{"formula": "MoRh5Pt2", "sg": "Pbam", "xc": "r²SCAN", "electron occupation of the 4d subshell per molybdenum atom": 5.0, "Mo 4d-band center vs. EF (occupied states) [eV]": -3.49, "electron occupation of the 4d subshell per rhodium atom": 8.2, "Rh 4d-band center vs. EF (occupied states) [eV]": -2.96, "electron occupation of the 5d subshell per platinum atom": 8.8, "Pt 5d-band center vs. EF (occupied states) [eV]": -4.21}
{"formula": "CH3N2ORb", "sg": "Pbca", "xc": "r²SCAN+rVV10", "electron occupation of the 2p subshell per nitrogen atom": 4.2, "occupied N 2p band centre relative to the VBM [eV]": -3.70, "electron occupation of the 1s subshell per hydrogen atom": 0.5, "occupied H 1s band centre relative to the VBM [eV]": -7.21}
{"formula": "americium", "sg": "P6_3/mmc", "xc": "r²SCAN", "electron occupation of the 6d subshell per americium atom": 1.7, "Am 6d-band center vs. EF (occupied states) [eV]": -1.28, "electron occupation of the 5f subshell per americium atom": 6.7, "Am 5f-band center vs. EF (occupied states) [eV]": -0.78}
{"formula": "B2 YZn", "xc": "r²SCAN", "electron occupation of the 4d subshell per yttrium atom": 2.5, "Y 4d-band center vs. EF (occupied states) [eV]": -1.74, "electron occupation of the 3d subshell per zinc atom": 9.9, "Zn 3d-band center vs. EF (occupied states) [eV]": -7.18}
{"formula": "MgHfSb", "sg": "P4/nmm", "xc": "r²SCAN", "electron occupation of the 5d subshell per hafnium atom": 3.4, "Hf 5d-band center vs. EF (occupied states) [eV]": -1.67, "electron occupation of the 5s subshell per antimony atom": 1.6, "Sb 5s-band center vs. EF (occupied states) [eV]": -9.80, "electron occupation of the 5p subshell per antimony atom": 4.2, "Sb 5p-band center vs. EF (occupied states) [eV]": -3.10}
{"formula": "RhPt9Sn2", "sg": "P4/mmm", "xc": "r²SCAN", "electron occupation of the 4d subshell per rhodium atom": 8.1, "Rh 4d-band center vs. EF (occupied states) [eV]": -2.78, "electron occupation of the 5d subshell per platinum atom": 9.0, "Pt 5d-band center vs. EF (occupied states) [eV]": -3.46, "electron occupation of the 5s subshell per tin atom": 1.4, "Sn 5s-band center vs. EF (occupied states) [eV]": -8.44}
{"formula": "YSc4Mg", "sg": "P4/mmm", "xc": "r²SCAN", "electron occupation of the 4d subshell per yttrium atom": 2.2, "Y 4d-band center vs. EF (occupied states) [eV]": -1.10, "electron occupation of the 3d subshell per scandium atom": 1.9, "Sc 3d-band center vs. EF (occupied states) [eV]": -0.84}
{"formula": "RbTlNpF6", "sg": "P-31c", "xc": "r²SCAN+U", "electron occupation of the 4p subshell per rubidium atom": 6.0, "occupied Rb 4p band centre relative to the VBM [eV]": -9.30, "electron occupation of the 6s subshell per thallium atom": 1.9, "occupied Tl 6s band centre relative to the VBM [eV]": -2.91, "electron occupation of the 6p subshell per thallium atom": 0.3, "occupied Tl 6p band centre relative to the VBM [eV]": -4.10}
{"formula": "TiRhPdGe", "sg": "I-4m2", "xc": "r²SCAN", "electron occupation of the 4s subshell per germanium atom": 1.4, "Ge 4s-band center vs. EF (occupied states) [eV]": -9.70, "electron occupation of the 4p subshell per germanium atom": 3.0, "Ge 4p-band center vs. EF (occupied states) [eV]": -4.15}
{"formula": "K2InP2S7", "sg": "C2/m", "xc": "r²SCAN+rVV10", "electron occupation of the 3p subshell per potassium atom": 6.0, "occupied K 3p band centre relative to the VBM [eV]": -12.88, "electron occupation of the 5s subshell per indium atom": 0.9, "occupied In 5s band centre relative to the VBM [eV]": -6.15, "electron occupation of the 5p subshell per indium atom": 1.6, "electron occupation of the 3p subshell per phosphorus atom": 2.9}
{"formula": "La2CeYN4", "sg": "P2/m", "xc": "r²SCAN", "electron occupation of the 4f subshell per cerium atom": 0.9, "Ce 4f-band center vs. EF (occupied states) [eV]": -1.73, "electron occupation of the 4d subshell per yttrium atom": 1.4, "Y 4d-band center vs. EF (occupied states) [eV]": -2.62, "electron occupation of the 2p subshell per nitrogen atom": 4.0, "N 2p-band center vs. EF (occupied states) [eV]": -2.63}
{"formula": "Bi2MgO5", "sg": "Cmcm", "xc": "r²SCAN", "electron occupation of the 6s subshell per bismuth atom": 1.4, "Bi 6s-band center vs. EF (occupied states) [eV]": -9.18, "electron occupation of the 6p subshell per bismuth atom": 1.2, "Bi 6p-band center vs. EF (occupied states) [eV]": -5.01, "electron occupation of the 2p subshell per oxygen atom": 5.0, "O 2p-band center vs. EF (occupied states) [eV]": -3.52}
{"formula": "Pd14GaTe", "sg": "Amm2", "xc": "r²SCAN", "electron occupation of the 4d subshell per palladium atom": 9.3, "Pd 4d-band center vs. EF (occupied states) [eV]": -2.53, "electron occupation of the 4s subshell per gallium atom": 1.2, "Ga 4s-band center vs. EF (occupied states) [eV]": -7.09, "electron occupation of the 4p subshell per gallium atom": 2.0, "Ga 4p-band center vs. EF (occupied states) [eV]": -4.18}
{"formula": "BaCeAuTeSe2", "sg": "Cmcm", "xc": "r²SCAN+rVV10", "electron occupation of the 5p subshell per barium atom": 6.0, "occupied Ba 5p band centre relative to the VBM [eV]": -13.86, "electron occupation of the 5d subshell per cerium atom": 1.9, "electron occupation of the 4f subshell per cerium atom": 1.3, "occupied Ce 4f band centre relative to the VBM [eV]": -0.20, "electron occupation of the 5d subshell per gold atom": 9.7}
{"formula": "C20H18Br2O4", "sg": "P-1", "xc": "r²SCAN+rVV10", "electron occupation of the 4p subshell per bromine atom": 5.1, "occupied Br 4p band centre relative to the VBM [eV]": -1.67}
{"formula": "Y2Ni4RuGa3", "sg": "P-4m2", "xc": "r²SCAN", "electron occupation of the 4s subshell per gallium atom": 1.2, "Ga 4s-band center vs. EF (occupied states) [eV]": -7.19, "electron occupation of the 4p subshell per gallium atom": 2.5, "Ga 4p-band center vs. EF (occupied states) [eV]": -3.05}
{"formula": "LaRuZn2", "sg": "P2_1/m", "xc": "r²SCAN", "electron occupation of the 5d subshell per lanthanum atom": 2.7, "La 5d-band center vs. EF (occupied states) [eV]": -2.28, "electron occupation of the 4f subshell per lanthanum atom": 0.3, "La 4f-band center vs. EF (occupied states) [eV]": -1.35, "electron occupation of the 4d subshell per ruthenium atom": 7.7, "Ru 4d-band center vs. EF (occupied states) [eV]": -1.75}
{"formula": "Pd4Ag3Au4", "sg": "Immm", "xc": "r²SCAN", "electron occupation of the 4d subshell per palladium atom": 9.4, "Pd 4d-band center vs. EF (occupied states) [eV]": -2.07, "electron occupation of the 4d subshell per silver atom": 9.9, "Ag 4d-band center vs. EF (occupied states) [eV]": -4.39, "electron occupation of the 5d subshell per gold atom": 9.8, "Au 5d-band center vs. EF (occupied states) [eV]": -4.06}
{"formula": "AgSnGeO5", "sg": "C2/c", "xc": "r²SCAN", "electron occupation of the 4s subshell per germanium atom": 0.5, "occupied Ge 4s band centre relative to the VBM [eV]": -7.59, "electron occupation of the 4p subshell per germanium atom": 1.0, "occupied Ge 4p band centre relative to the VBM [eV]": -4.41, "electron occupation of the 2p subshell per oxygen atom": 5.0, "occupied O 2p band centre relative to the VBM [eV]": -2.79}
{"formula": "C6H2O2Cl4·3H2O", "sg": "P-1", "xc": "r²SCAN+rVV10", "electron occupation of the 2p subshell per carbon atom": 2.4, "occupied C 2p band centre relative to the VBM [eV]": -5.94, "electron occupation of the 1s subshell per hydrogen atom": 0.4, "occupied H 1s band centre relative to the VBM [eV]": -8.25, "electron occupation of the 2p subshell per oxygen atom": 4.9, "occupied O 2p band centre relative to the VBM [eV]": -5.20}
{"formula": "DyPdPb", "sg": "P-62m", "xc": "r²SCAN", "electron occupation of the 5d subshell per dysprosium atom": 2.0, "Dy 5d-band center vs. EF (occupied states) [eV]": -2.48, "electron occupation of the 4d subshell per palladium atom": 9.3, "Pd 4d-band center vs. EF (occupied states) [eV]": -3.49, "electron occupation of the 6s subshell per lead atom": 1.5, "Pb 6s-band center vs. EF (occupied states) [eV]": -9.23}
{"formula": "Ca2PtIn", "sg": "Amm2", "xc": "r²SCAN", "electron occupation of the 5d subshell per platinum atom": 9.4, "Pt 5d-band center vs. EF (occupied states) [eV]": -2.87, "electron occupation of the 5s subshell per indium atom": 1.6, "In 5s-band center vs. EF (occupied states) [eV]": -5.67, "electron occupation of the 5p subshell per indium atom": 2.9, "In 5p-band center vs. EF (occupied states) [eV]": -2.04}
{"formula": "C8H20F6N4O6PRh2", "sg": "P-1", "xc": "r²SCAN+rVV10", "electron occupation of the 2p subshell per nitrogen atom": 4.0, "occupied N 2p band centre relative to the VBM [eV]": -5.30, "electron occupation of the 1s subshell per hydrogen atom": 0.5, "occupied H 1s band centre relative to the VBM [eV]": -6.29, "electron occupation of the 4d subshell per rhodium atom": 7.5, "occupied Rh 4d band centre relative to the VBM [eV]": -2.09}
{"formula": "Hf4PtGa3", "sg": "Pmm2", "xc": "r²SCAN", "electron occupation of the 5d subshell per hafnium atom": 3.0, "Hf 5d-band center vs. EF (occupied states) [eV]": -2.17, "electron occupation of the 5d subshell per platinum atom": 8.7, "Pt 5d-band center vs. EF (occupied states) [eV]": -4.39, "electron occupation of the 4s subshell per gallium atom": 1.0, "Ga 4s-band center vs. EF (occupied states) [eV]": -7.02}